Simulation summary

## gaseous SbH2(iPr), name: dihydrido(isopropyl)antimony
binary-encounter-Bethe (BEB) theory on Hartree-Fock orbitals with an ωB97M-V threshold results
remark: this method missed its lab check
maximum total electron-impact ionization cross section: 13.6 Å²

## amorphous oxide of Ga and Zn in the atomic ratio 1:5, H atom (neighbours Zn at 1.63 Å (which has 3 O), Zn at 1.77 Å (4 O); nearest O at 2.57 and 2.66 Å) at an O vacancy holding two H (charge 0; as two H on metals; the missing O was bonded to 4 Zn; nearest metals Zn at 2.0 Å, Zn at 2.1 Å, Zn at 2.4 Å, Zn at 2.8 Å and Zn at 2.9 Å)
r2SCAN meta-GGA results
remark: such values missed their lab check, which had only other elements; a learned potential made the glass; includes a lasting rearrangement of the glass; the sign means little, as η is near 1
²H NMR quadrupolar coupling parameter C_Q: 0.045 MHz
EFG tensor asymmetry: 0.89

## (10-10) face of α-quartz SiO<sub>2</sub> carrying 7.6 vicinal silanol groups per nm², etch step (*O)SiF3 + HF(g) → *OH + SiF4(g) (HF breaking the last Si-O back bond, with a neighbouring group of the surface as the proton's relay; once the site has reacted with 2 HF), A<sub>cell</sub> = 1.31 nm²
rev-vdW-DF2//r²SCAN+rVV10 results
remark: r2SCAN+rVV10 missed its lab check on barriers; a higher saddle may lie on the way; other bonds change too; the saddle covers only a later part of the step
activation barrier relative to the adsorbed reactants: 0.68 eV
transition-state energy relative to the separated reactants: 0.11 eV

## amorphous oxide of Ga and Zn in the atomic ratio 1:2, Zn atom (neighbours O at 1.88 and 1.98 Å; H at 1.53 Å; nearest metal Zn at 3.15 Å; 1.53 Å from the defect) at an O vacancy with one H 2.4 Å away (charge -1; as H on metal; the missing O was bonded to 1 Ga and 3 Zn; the metals nearest to the vacant site are Zn at 1.6 Å, Ga at 1.8 Å, Zn at 2.0 Å, Zn at 2.5 Å and Zn at 3.5 Å)
r2SCAN meta-GGA results
remark: such values missed their lab check; a learned potential made the glass; metals trap two of the electrons, and in HSE06 such forms are almost never as stable as charge +1
⁶⁷Zn C_Q: 56.0 MHz
EFG tensor asymmetry: 0.66

## the aqueous cleavage of the Si-O bond of Si(OH)3-OH by water, no further explicit waters, etchant at 1 mol/L, associative path
r²SCAN-D4/SMD//B3LYP-D4 results
remark: this method missed its lab check
ΔG<sub>RC</sub> relative to isolated reactants (T = 25 °C): 3.1 kJ mol⁻¹
activation free energy from the separated reactants to the first transition state (Si–O bond formation) at 25 °C: 104.3 kJ mol⁻¹
relative Gibbs energy of the intermediate adduct (25 °C, separated reactants taken as zero): 99.8 kJ mol⁻¹
ΔG‡ of the second TS (Si–O scission with H transfer, 25 °C) measured from the separated reactants: 130.5 kJ mol⁻¹
Gibbs energy ΔG of the post-reactive complex relative to the reactants at infinite separation (25 °C): 4.4 kJ mol⁻¹

## solid Fe(C5H4Br)(C5H5) (C5H4Br has SMILES Brc1ccc[cH-]1), molecular crystal, space group P21/c, Z = 8 in the primitive cell
rev-vdW-DF2 results
mean Fe-C bond length: 2.033 Å
closest intermolecular C···H contact: 2.70 Å
closest intermolecular Br···H contact: 2.85 Å
shortest intermolecular H···H distance: 2.35 Å
closest intermolecular Fe···C contact: 4.24 Å

## aqueous Ge–H oxidation of Ge, modeled by the cluster Ge(GeH<sub>3</sub>)<sub>3</sub>-H, with ClO⁻ as the oxidizing agent, +3 explicit H2O, 1 M etchant, 1-step oxidation
ωB97M-V/SMD//B3LYP-D4 results
remark: this method missed its lab check
reactant complex (RC) electronic energy relative to infinitely separated reactants: -28.5 kJ mol⁻¹
electronic energy of the transition state relative to the separated reactants (Ge-O forms, H-O forms, Ge-H breaks and O-Cl breaks): 65.5 kJ/mol
ΔE<sub>elec</sub> of the product complex vs. separated reactants: -386.2 kJ mol⁻¹

## (110)-oriented InP with a clean surface, etch step CH3F(g) → CH3 (on 1 P) + F (on 1 In) (CH3F breaking its C-F bond), 1.47 nm² slab cell
transition-state theory on ωB97M-V//r²SCAN+rVV10 results
remark: not checked against measurements
log10 of the reaction rate per free site (s⁻¹) from the gas at 1 Torr and 25 °C: -5.1
log10 of the reaction rate per free site (s⁻¹) from the gas at 1 Torr and 250 °C: -2.1
log10 of the reaction rate per free site (s⁻¹) from the gas at 1 Torr and 600 °C: -0.3
log10 of the kinetic constant in s⁻¹ for the adsorbed molecule passing over the barrier at 25 °C: -2.8
log10 of the kinetic constant in s⁻¹ for the adsorbed molecule passing over the barrier at 250 °C: 3.3
log10 of the kinetic constant in s⁻¹ for the adsorbed molecule passing over the barrier at 600 °C: 6.6

## a-In–Ga–Zn–O with cation ratio In:Ga:Zn = 3:2:1, In atom (with a share of the trapped electrons; neighbours O at 2.20, 2.26, 2.28 and 2.36 Å; nearest metal In at 2.95 Å; 1.86 Å from the defect) at an O vacancy holding one H (charge -1; as H on metal; the missing O was bonded to 1 In, 1 Ga and 1 Zn; nearest metals In at 1.9 Å, Ga at 2.0 Å, Zn at 2.4 Å, In at 2.5 Å and Ga at 3.0 Å)
HSE06 on r²SCAN geometries results
remark: such values missed their lab check, which had only other elements; a learned potential made the glass; it may ionize in a larger cell; metals trap two of the electrons, and in HSE06 such forms are almost never as stable as charge +1; includes a lasting rearrangement of the glass; the sign means little, as η is near 1
C_Q(¹¹⁵In): -236 MHz
EFG tensor asymmetry: 0.96

## NH<sub>2</sub> on CH<sub>2</sub>CHCH<sub>2</sub>-precovered Ru(0001) (2.9 CH<sub>2</sub>CHCH<sub>2</sub>/nm²), slab cell with a surface area of 1.02 nm²
r²SCAN+rVV10//rev-vdW-DF2 results
remark: the same calculation in rev-vdW-DF2 missed its lab check on clean surfaces
formation energy with NH<sub>3</sub>(g) and H<sub>2</sub>(g) as reference states: -0.69 eV
adsorption energy relative to that on the clean surface (positive = destabilized): 0.12 eV

## the reaction CH3CH2I* → CH3CHI* + H* on Mo(110) precovered with 10.7 CO per nm², 1.12 nm² cell
rev-vdW-DF2 results
remark: not checked against measurements; the layer rearranges into a higher form than its reference, and a lower one may exist; an adsorbed state may be short-lived
ΔE<sub>rxn</sub> (species adsorbed separately): 0.88 eV

## AcBbA BcCaB configuration of double-layer Ga<sub>2</sub>Te<sub>3</sub> (α-In<sub>2</sub>Se<sub>3</sub> structure type, inner cations tetrahedral, outer cations octahedral), stacking order: bottom → top, anions: uppercase
rev-vdW-DF2 with spin-orbit coupling results
remark: not checked against measurements; rough, as the gap is nearly or fully closed; a layer's own planes slip at some shifts, so it may keep its form only by symmetry
ΔV (electrostatic potential averaged over atomic sites, top layer − bottom layer): -8.9 mV

## bixbyite indium sesquioxide (Ia-3, cubic), gallium–oxygen complex (Ga<sub>In</sub>–O<sub>i</sub>), ground-state structure at each charge state q
HSE06 hybrid DFT results
remark: not checked against measurements
ΔE^f (q = 0, hydrostatic, ΔV/V<sub>0</sub> = -1.5%): -4 meV
ΔE^f (q = 0, hydrostatic, ΔV/V<sub>0</sub> = +1.5%): 3 meV
change in defect formation energy at -2% biaxial strain in the (001) plane, most favorable orientation, charge state 0: -61 meV
change in defect formation energy at +2% biaxial strain in the (001) plane, most favorable orientation, charge state 0: -31 meV
ΔE<sub>form</sub> (-1% strain, uniaxial stress ∥ [110], q = 0, most stable orientation): -30 meV
ΔE<sub>form</sub> (+1% strain, uniaxial stress ∥ [110], q = 0, most stable orientation): -38 meV

## Nb(111)/wz-Al<sub>0.67</sub>Sc<sub>0.33</sub>N(0001)/Nb(111) heterostructure under short-circuit conditions, t = 8 cation layers, ordered zigzag chains of minority cations, bcc Nb strained to film, monodomain, abrupt interfaces
r²SCAN+rVV10 results
remark: not checked against measurements; the electrode is strained by up to 5.3%
internal electric field along the film normal (positive along the polarization): -1.2 MV/cm

## m-zirconium oxide, nitrogen–nitrogen complex (N<sub>O</sub>–N<sub>O</sub>), charge +1, spin 1/2, on the O site with 3 Zr at a mean 2.09 Å and the O site with 3 Zr at a mean 2.09 Å, about C1 symmetry, nucleus: Zr with 6 O at 2.04 to 2.30 Å and 1 N at 2.22 Å, 3.07 Å from the atom with the most spin
HSE06 hybrid DFT results
e²qQ/h (⁹¹Zr): -25.8 MHz
asymmetry parameter of the electric-field-gradient (EFG) tensor: 0.71
Voronoi spin population of the atom: 0.044 electrons
spin-up minus spin-down s occupation in the atom's PAW sphere: 0.011 electrons
p-orbital spin population in the atom's PAW sphere: 0.004 electrons
d-projected spin magnetization within the atom's PAW sphere: 0.030 electrons

## Hf(CH3OH)(MeCp)2(NH) adsorbed on Hf/N-terminated HfN(100)
r²SCAN+rVV10//rev-vdW-DF2 results
remark: the same calculation in rev-vdW-DF2 missed its lab check; a pose with a barely broken bond is lower; some starts fell apart, so it may be short-lived
E<sub>form</sub> (ref. Hf(s), CH<sub>4</sub>(g), H<sub>2</sub>O(g), NH<sub>3</sub>(g), H<sub>2</sub>(g)): 10.06 eV